Calculated properties

PBEsol at r²SCAN's lattice run on alpha-Al2O3 (space group R-3c), Si on Al's site, charge -1, C3 symmetry, atom: the defect's Si, with 3 O as neighbours finished: largest wavenumber from the one-atom partial Hessian (rest of the lattice frozen) = 533 cm^-1
r²SCAN run on alpha-quartz SiO2 (space group P3221), N on O's site, charge -1, C1 symmetry, atom: the defect's N, with 2 Si as neighbours finished: largest wavenumber from the one-atom partial Hessian (rest of the lattice frozen) = 1177 cm^-1, ν̃_E (intermediate-stiffness axis, all other atoms fixed) = 529 cm^-1, single-atom vibrational frequency in the softest direction with all other atoms frozen = 315 cm^-1
r²SCAN run on ordered Hf0.5Zr0.5O2 (space group Pc), substitutional nitrogen impurity at the oxygen site next to a substitutional carbon impurity at the oxygen site, polar orthorhombic phase, Hf and Zr in alternate (001) planes, charge +1, at a 4-fold site of O, C1 symmetry, atom: the defect's C, with 1 N, 2 Zr, 2 Hf and 2 O as neighbours finished: largest wavenumber from the one-atom partial Hessian (rest of the lattice frozen) = 1044 cm^-1, ν̃_E (intermediate-stiffness axis, all other atoms fixed) = 674 cm^-1, single-atom vibrational frequency in the softest direction with all other atoms frozen = 386 cm^-1
r²SCAN run on disilicon dinitride oxide (space group Cmc2_1), oxygen vacancy defect next to a substitutional aluminum impurity at the silicon site, charge +1, C1 symmetry, atom: the defect's Al, with 3 N as neighbours finished: largest wavenumber from the one-atom partial Hessian (rest of the lattice frozen) = 651 cm^-1, ν̃_E (intermediate-stiffness axis, all other atoms fixed) = 621 cm^-1, single-atom vibrational frequency in the softest direction with all other atoms frozen = 212 cm^-1
RPBE at r²SCAN's lattice run on 4H-carborundum (space group P6_3mc), interstitial silicon, 4H polytype, charge +2, C3v symmetry, atom: the defect's Si, with 3 C and 6 Si as neighbours finished: largest wavenumber from the one-atom partial Hessian (rest of the lattice frozen) = 525 cm^-1
r²SCAN run on wurtzite aluminium nitride (space group P6_3mc), interstitial aluminum, charge +1, Cs symmetry, atom: the defect's Al, with 3 N and 6 Al as neighbours finished: largest wavenumber from the one-atom partial Hessian (rest of the lattice frozen) = 562 cm^-1, ν̃_E (intermediate-stiffness axis, all other atoms fixed) = 510 cm^-1, single-atom vibrational frequency in the softest direction with all other atoms frozen = 483 cm^-1
r²SCAN run on HfO2 (space group Pca21), C on O's site next to interstitial H, charge -3, at a 4-fold site of O, C1 symmetry, atom: the defect's C, with 4 Hf as neighbours finished: largest wavenumber from the one-atom partial Hessian (rest of the lattice frozen) = 803 cm^-1, ν̃_E (intermediate-stiffness axis, all other atoms fixed) = 723 cm^-1, single-atom vibrational frequency in the softest direction with all other atoms frozen = 669 cm^-1
r²SCAN run on β-Si3N4 (space group P63/m), Mg on Si's site next to interstitial H, charge -1, C1 symmetry, atom: the defect's H, with 1 N as neighbours (remark: further local modes may be missing) finished: largest wavenumber from the one-atom partial Hessian (rest of the lattice frozen) = 2849 cm^-1, ν̃_E (intermediate-stiffness axis, all other atoms fixed) = 1331 cm^-1, single-atom vibrational frequency in the softest direction with all other atoms frozen = 1033 cm^-1
r²SCAN run on monoclinic ZrO2 (space group P21/c), F on O's site next to interstitial H, charge 0, at a 3-fold site of O, C1 symmetry, atom: the defect's H, with 3 Zr, 1 F and 3 O as neighbours finished: largest wavenumber from the one-atom partial Hessian (rest of the lattice frozen) = 1361 cm^-1, ν̃_E (intermediate-stiffness axis, all other atoms fixed) = 1314 cm^-1, single-atom vibrational frequency in the softest direction with all other atoms frozen = 895 cm^-1
HSE06 at r²SCAN's lattice run on diamond cubic elemental silicon, interstitial silicon next to a bismuth substitutional, charge -1, Cs symmetry, atom: the defect's Si, with 4 Si and 1 Bi as neighbours (remark: further local modes may be missing) finished: highest local vibrational mode (LVM) frequency with only this atom allowed to move (64-site supercell, single-k-point sampling) = 390 cm^-1
r²SCAN run on HfSiO4 (space group I41/amd), Si on Hf's site next to a vacancy of O, charge +2, Cs symmetry, atom: the defect's Si, with 6 O and 1 Si as neighbours finished: largest wavenumber from the one-atom partial Hessian (rest of the lattice frozen) = 455 cm^-1, ν̃_E (intermediate-stiffness axis, all other atoms fixed) = 414 cm^-1, single-atom vibrational frequency in the softest direction with all other atoms frozen = 408 cm^-1
r²SCAN run on bixbyite indium sesquioxide (space group Ia-3), substitutional carbon impurity at the oxygen site next to a substitutional carbon impurity at the oxygen site, charge +2, C2 symmetry, atom: the other of the defect's two C, with 1 C and 2 In as neighbours finished: largest wavenumber from the one-atom partial Hessian (rest of the lattice frozen) = 1337 cm^-1, ν̃_E (intermediate-stiffness axis, all other atoms fixed) = 451 cm^-1, single-atom vibrational frequency in the softest direction with all other atoms frozen = 217 cm^-1
r²SCAN run on indium gallium zinc oxide (space group P2/m), interstitial oxygen next to interstitial oxygen, Ga and Zn ordered in rows, charge -2, C1 symmetry, atom: the defect's O nearest to Ga, with 2 Ga and 1 Zn as neighbours (remark: the structure may be metastable in r2SCAN; may depend on the cell's size and k-points) finished: largest wavenumber from the one-atom partial Hessian (rest of the lattice frozen) = 749 cm^-1, ν̃_E (intermediate-stiffness axis, all other atoms fixed) = 569 cm^-1, single-atom vibrational frequency in the softest direction with all other atoms frozen = 339 cm^-1
r²SCAN run on 2H-MoS2 (space group P63/mmc), C on S's site next to Ti on Mo's site, 2H polytype, at the measured lattice, charge -1, Cs symmetry, atom: the defect's C, with 2 Mo, 1 Ti and 1 S as neighbours finished: largest wavenumber from the one-atom partial Hessian (rest of the lattice frozen) = 614 cm^-1, ν̃_E (intermediate-stiffness axis, all other atoms fixed) = 597 cm^-1, single-atom vibrational frequency in the softest direction with all other atoms frozen = 426 cm^-1
PBEsol at r²SCAN's lattice run on β-Ga2O3 (space group C2/m), Zr on Ga's site next to interstitial O, charge +1, at a 6-fold site of Ga and a 3-fold site of O, C1 symmetry, atom: the defect's O, with 1 O, 1 Ga and 1 Zr as neighbours (remark: the structure may be metastable in r2SCAN) finished: highest local vibrational mode (LVM) frequency with only this atom allowed to move (80-site supercell, single-k-point sampling) = 529 cm^-1
r²SCAN run on zinc-blende gallium(III) arsenide, interstitial hydrogen next to a substitutional nitrogen impurity at the arsenic site, charge +1, C3v symmetry, atom: the defect's H, with 1 N as neighbours finished: largest wavenumber from the one-atom partial Hessian (rest of the lattice frozen) = 3212 cm^-1, ν̃_E (intermediate-stiffness axis, all other atoms fixed) = 848 cm^-1, single-atom vibrational frequency in the softest direction with all other atoms frozen = 848 cm^-1